Simulation summary

r2SCAN+rVV10 predicts that the (101) surface of CdGa2SnAs4 (space group I-42m) (ending in half a plane of Cd over As, from the bulk band edges) has an electron affinity of 4.56 eV.